Simulation summary

* o-Zr$_{3}$N$_{4}$, T = 600 K: r2SCAN meta-GGA force from third-order IFCs as % of that from second-order IFCs at classical thermal displacements 18, percentage contribution of four-phonon processes to the scattering of heat-carrying phonons 13, percentage of lattice thermal conductivity from wave-like tunnelling 31
* Cu$_{2}$ScGaO$_{4}$ (P-3m1, trigonal), T = 600 K: r2SCAN meta-GGA force from third-order IFCs as % of that from second-order IFCs at classical thermal displacements 26, percentage contribution of four-phonon processes to the scattering of heat-carrying phonons 19, percentage of lattice thermal conductivity from wave-like tunnelling 6
* Mn$_{11}$Pd$_{21}$ (P4/mmm, tetragonal), T = 300 K: r2SCAN meta-GGA force from third-order IFCs as % of that from second-order IFCs at classical thermal displacements 19, percentage contribution of four-phonon processes to the scattering of heat-carrying phonons 7
* SrCrF$_{4}$ (I4/mcm, tetragonal), T = 600 K: r2SCAN+U force from third-order IFCs as % of that from second-order IFCs at classical thermal displacements 29, percentage contribution of four-phonon processes to the scattering of heat-carrying phonons 23, percentage of lattice thermal conductivity from wave-like tunnelling 22
* Ag$_{2}$PdPt$_{3}$S$_{8}$ (P2/m, monoclinic), T = 600 K: r2SCAN meta-GGA force from third-order IFCs as % of that from second-order IFCs at classical thermal displacements 21, percentage contribution of four-phonon processes to the scattering of heat-carrying phonons 17, percentage of lattice thermal conductivity from wave-like tunnelling 9
* CaMg$_{3}$O$_{4}$ (Pmmm, orthorhombic), T = 600 K: r2SCAN meta-GGA force from third-order IFCs as % of that from second-order IFCs at classical thermal displacements 18, percentage contribution of four-phonon processes to the scattering of heat-carrying phonons 23, percentage of lattice thermal conductivity from wave-like tunnelling 18
* TlIn$_{3}$S$_{5}$ (C2/m, monoclinic), T = 300 K: r2SCAN meta-GGA force from third-order IFCs as % of that from second-order IFCs at classical thermal displacements 19, percentage contribution of four-phonon processes to the scattering of heat-carrying phonons 20, percentage of lattice thermal conductivity from wave-like tunnelling 35
* SiSeS (Cmmm, orthorhombic), T = 600 K: r2SCAN+rVV10 force from third-order IFCs as % of that from second-order IFCs at classical thermal displacements 22, percentage contribution of four-phonon processes to the scattering of heat-carrying phonons 30, percentage of lattice thermal conductivity from wave-like tunnelling 4